First-principles data

* GeSiP2 (Cm): PBE+D3(BJ) mean spacing of the layers 6.170 Å
* HfNbS4 (P2/m): PBE+D3(BJ) mean spacing of the layers 5.725 Å